L10 IrTa, niobium substitutional on tantalum (Nb_Ta), 25% Nb doping
functional: HSE06
average DOS within approximately ±0.4 eV of the Fermi level: 0.622 states/eV per atom

9R-RuBaO3 in R-3m, No. 166, yttrium substitutional on barium (Y_Ba) (site 2 of 2), site fraction 1/6
functional: LDA
average DOS within approximately ±0.4 eV of the Fermi level: 0.575 states/eV per atom

orthorhombic Cu2Te in Cmcm, No. 63
functional: r2SCAN
average DOS within approximately ±0.4 eV of the Fermi level: 0.392 states/eV per atom

rhombohedral Sc8C3NS3 in R-3m, No. 166, neutral interstitial sulfur (S_i), calculated in a cell of 30 atoms
functional: r2SCAN+D3(BJ)
average DOS within approximately ±0.4 eV of the Fermi level: 0.216 states/eV per atom